r²SCAN predicts that an O atom (bonded to 1 In and 2 Ga; 3.94 Å from the defect) at interstitial H (charge -1; as a hydroxyl; nearest metals Ga at 2.4 Å, In at 2.5 Å, In at 2.8 Å, In at 3.2 Å and Zn at 3.3 Å) in a-InGaZnO4 (cooling rate 3 K/ps) (remark: not checked against measurements; a learned potential made the glass; it may ionize in a larger cell; metals trap two of the electrons, and in HSE06 such forms are almost never as stable as charge +1; includes a lasting rearrangement of the glass; without the cell's charged background, about 0.2 eV higher per unit of positive charge; with the core hole its sign may differ) has an initial-state O 1s core-level binding energy shift relative to the O average in the defect-free film of -0.60 eV and an initial-state O 1s core-level binding energy shift relative to the same atom in the defect-free structure of -0.03 eV.